Calculated properties

| compound | symmetry | case | theory | remark | result |
|---|---|---|---|---|---|
| CoPSrZn | P4/nmm | (101) surface, 3.5 Å thin film | HSE06 | - | DOS spin polarization near E_F 14.64 %; maximum local spin moment 1.306 μ_B |
| CuGe2MnSr | I-4m2 | (100) surface, 6.3 Å thin film | r2SCAN | doubtful | DOS spin polarization near E_F 8.74 % |
| Se7TaTeW3 | P3m1 | molybdenum on the tungsten site (Mo(W)) (site 1 of 3), 8.33% Mo doping | rVV10 | - | DOS spin polarization near E_F -2.64 %; total spin magnetic moment of the cell 2.41 μ_B; maximum local spin moment 0.269 μ_B |
| Ni6SnZn | P-6m2 | silver on the nickel site (Ag(Ni)) (site 2 of 2), 1 in every 18 substituted | v2-sregTM | doubtful | DOS spin polarization near E_F -22.58 %; total spin magnetic moment of the cell 2.732 μ_B |